DFT results

r2SCAN+rVV10 predicts that C19H16F4O (P-1) has a mean Bader charge (C) of 0.18 e, a mean Bader charge (H) of 0.03 e, a mean Bader charge (O) of -1.14 e and a mean Bader charge (F) of -0.68 e.
r2SCAN meta-GGA gives ErPt (Pnma) a mean Bader charge (Er) of 1.65 e and a mean Bader charge (Pt) of -1.65 e.